Calculated properties

monoclinic Li-La-Au-Zn compound LiLaAu2Zn2 (C2/m, No. 12)
functional: r2SCAN meta-GGA
mean bond length between the Li site and its 12 nearest neighbours: 2.923 Å

Zr4Li (C2/m)
functional: r2SCAN meta-GGA
mean bond length between the Li site and its 12 nearest neighbours: 3.110 Å

monoclinic Li-Au-Zn compound Li3AuZn (C2/c, No. 15)
functional: r2SCAN meta-GGA
mean bond length between the Li site and its 12 nearest neighbours: 2.770 Å

monoclinic Li-Al compound Li5Al2 (C2/c, No. 15)
functional: r2SCAN meta-GGA
mean bond length between the Li site and its 12 nearest neighbours: 2.898 Å